First-principles data

Task: estimate the r2SCAN+rVV10 result for body-centered cubic Ra(100) covered by cubic LuMg(100).
Answer: work of separation 0.876 J/m², shortest distance across 3.78 Å and contact potential 0.838 eV

Q: What does r²SCAN give for cubic TiTa3C4 in Pm-3m?
A: The energy of formation is -0.81 eV/atom.

Q: What does r2SCAN+rVV10 with HSE06 band edges give for the rhombohedral In6WO12(0001)/hexagonal MoTe2(0001) heterojunction?
A: The valence offset (film less substrate) is -2.53 eV and the conduction offset (film less substrate) is -0.0180 eV.

Task: estimate the r2SCAN+rVV10 with HSE06 band edges result for the hexagonal Al5C3N(0001)/cubic Si(111) heterojunction, fit 2.
Answer: valence offset (film less substrate) -1.23 eV and conduction offset (film less substrate) -0.0491 eV

Task: estimate the r2SCAN+rVV10 with HSE06 band edges result for Fmmm Cs2P3(001) on Pm-3m CsCl(110).
Answer: valence offset (film less substrate) 4.54 eV and conduction offset (film less substrate) -0.662 eV

Task: estimate the r2SCAN+rVV10 result for tetragonal AlGaAs2(001) [zincblende (100)] covered by cubic RuS2(100).
Answer: work of separation 1.39 J/m², shortest distance across 2.56 Å and interface dipole 0.0200 eV

Task: estimate the r2SCAN+rVV10 with HSE06 band edges result for the trigonal HfS2(0001)/trigonal CaCd2Sb2(0001) heterojunction.
Answer: valence offset (film less substrate) -1.62 eV and conduction offset (film less substrate) -0.349 eV

Task: estimate the r2SCAN+rVV10 with HSE06 band edges result for the orthorhombic perovskite BaTiO3(100)/orthorhombic PdSe2(001) heterojunction.
Answer: valence offset (film less substrate) -1.95 eV

Q: What does r2SCAN+rVV10 give for cubic CaO(100) covered by orthorhombic NdBO3(101)?
A: The work of separation is 0.946 J/m², the shortest distance across is 2.30 Å and the interface dipole is 0.299 eV.

Task: estimate the r2SCAN+rVV10 result for cubic InAs(100) covered by cubic ZrRh3(100) (remark: this method failed a lab check: work of separation).
Answer: work of separation 3.09 J/m²

Task: estimate the r2SCAN+rVV10 result for cubic SiC2N4(111) covered by hexagonal BN(0001).
Answer: shortest distance across 1.55 Å

Q: What does r2SCAN+rVV10 with HSE06 band edges give for α-Ti3SiC2(0001) on trigonal La2O3(0001) (remark: this method failed a lab check: a barrier's change between two metals on one substrate)?
A: The electron barrier is 0.739 eV and the hole barrier is 4.54 eV.

Q: What does r2SCAN+rVV10 with HSE06 band edges give for the trigonal MgAl2C2(10-11)/monoclinic BiVO4(11-1) heterojunction?
A: The valence offset (film less substrate) is 2.23 eV and the conduction offset (film less substrate) is 1.62 eV.

Task: estimate the r²SCAN result for monoclinic MgGa2GeO6 in P21/c.
Answer: energy of formation -2.21 eV/atom

Q: What does r2SCAN+rVV10 give for cubic BaSnO3(100) covered by tetragonal Cu2ZnSnSe4(001), fit 2?
A: The work of separation is 1.57 J/m², the shortest distance across is 2.11 Å and the interface dipole is 1.16 eV.

Q: What does r2SCAN+rVV10 give for cubic TiIr3(111) covered by face-centered cubic Pb(111), fit 2?
A: The work of separation is 2.49 J/m², the shortest distance across is 2.67 Å and the contact potential is -1.45 eV.

Q: What does r2SCAN+rVV10 with HSE06 band edges give for the rhombohedral Ga2O3(10-11)/rhombohedral BaGeF6(01-12) heterojunction?
A: The valence offset (film less substrate) is 2.19 eV and the conduction offset (film less substrate) is -1.73 eV.

Q: What does r2SCAN+rVV10 give for orthorhombic VB(010) covered by body-centered cubic Na(100)?
A: The work of separation is 1.08 J/m², the shortest distance across is 2.97 Å and the contact potential is -1.33 eV.

Task: estimate the r2SCAN+rVV10 with HSE06 band edges result for the cubic AgBr(100)/cubic PbS(100) heterojunction.
Answer: valence offset (film less substrate) -0.788 eV and conduction offset (film less substrate) 0.713 eV

Task: estimate the r2SCAN+rVV10 with HSE06 band edges result for trigonal Zr5Te6(10-10) on hexagonal YSF(0001) (remark: this method failed a lab check: a barrier's change between two metals on one substrate).
Answer: electron barrier 0.276 eV and hole barrier 3.26 eV

Q: What does r²SCAN give for the Os/CdS(000-1) metal-semiconductor junction?
A: The interface energy is 1.73 J/m².

Q: What does r2SCAN+rVV10 with HSE06 band edges give for GeBi2Te4 on HfNCl?
A: The electron barrier from the lower sheet into the upper is -0.539 eV.

Task: estimate the HSE06 with r2SCAN's spin-orbit shift result for monolayer GeS stacked on monolayer PbI2.
Answer: computed lower sheet's gap 2.54 eV and computed upper sheet's gap 2.38 eV

Q: What does r2SCAN+rVV10 give for Co(0001) on AlF3(11−20) (rhombohedral trifluoride structure) (remark: this method failed a lab check: a work of adhesion's change between two substrates)?
A: The work of separation is 0.290 J/m², the work of adhesion (at most twice the metal's surface energy) is 0.286 J/m² and the contact angle is 153 degrees.

Task: estimate the r2SCAN+rVV10 result for trigonal SrSb2O6(11-20) covered by L12 VRh3(111).
Answer: shortest distance across 1.80 Å and interface dipole 0.116 eV

Task: estimate the r2SCAN with HSE06 band edges result for TiSi on BeTe(001) (remark: this method failed a lab check: a barrier's change between two contacts on one III–V crystal; this method failed a lab check: a barrier's change between two nitrides or other such compounds on Si or Ge).
Answer: electron barrier 1.53 eV and hole barrier 0.883 eV

Task: estimate the r2SCAN+rVV10 result for hexagonal Si3N4(10-10) covered by D0a Cu3Al(021).
Answer: shortest distance across 1.90 Å and interface dipole -0.580 eV

Task: estimate the r2SCAN+rVV10 with HSE06 band edges result for face-centered cubic Au(100) on orthorhombic Mg2SiO4(100) (remark: this method failed a lab check: a barrier's change between two metals on one substrate).
Answer: electron barrier 4.31 eV and hole barrier 2.47 eV

Task: estimate the r2SCAN+rVV10 result for orthorhombic Nb3B4(001) covered by cubic HoTl(110).
Answer: work of separation 3.49 J/m², shortest distance across 2.91 Å and contact potential -0.242 eV

Q: What does r²SCAN give for tetragonal CuIn3P2S2 in P-4m2?
A: The strain at the best match to InP(001) that keeps its symmetry is 2.4 %, the strain at the best simple match to InP(001) that keeps its symmetry is 2.4 % and the strain at the best simple match to InP(001) is 2.4 %.

Q: What does r2SCAN+rVV10 with HSE06 band edges give for Im-3m Ta(110) on Cmcm DyCl3(010), fit 2 (remark: this method failed a lab check: a barrier's change between two metals on one substrate; 4f levels left out)?
A: The electron barrier is 0.237 eV and the hole barrier is 4.55 eV.

Q: What does r2SCAN+rVV10 give for cubic PbTiO3(100) covered by cubic GaAs(100), fit 2?
A: The work of separation is 1.22 J/m², the shortest distance across is 1.88 Å and the interface dipole is 0.430 eV.